TiNb5 (Cmmm), (100) surface, 6.9 Å film | PBEsol | density of states within about 0.2 eV of the Fermi level 1.358 states/eV per atom